GaSCl [Amm2] (+0.75% biaxial strain in the (001) plane) was studied in PET-OMAD-S+D3(BJ) (machine-learned potential) (remark: doubtful: it relaxed to a cell whose proportions differ from the given one's by over 8%), where its strain-induced change in total energy equals 0.653 meV/atom and its average of the two in-plane principal stresses (tension taken as positive) equals 0.587 GPa.